Simulation summary

According to LAK, Al2Ga2P2BiSb in Pmm2 has a volume of 26.2 Å³/atom. At the MACE-MPA-0 (machine-learned potential) level, Ti6BSi2 in P-62m shows an energy of formation of -0.66 eV/atom. According to WC, B2 CoHf has a density of states within about 0.4 eV of the Fermi level of 0.905 states/eV per atom, a spin polarisation near the Fermi level of -0.61 % and a largest spin moment on one atom of 0.961 μB. At the MACE-MPA-0 (machine-learned potential) level, V8Ir in I4/mmm shows a shear modulus (Hill average) of 66.04 GPa, a Young's modulus (Hill average) of 179.5 GPa, an elastic constant C11 of 330.7 GPa, an elastic constant C12 of 155.0 GPa, an elastic constant C13 of 159.1 GPa and an elastic constant C33 of 305.0 GPa.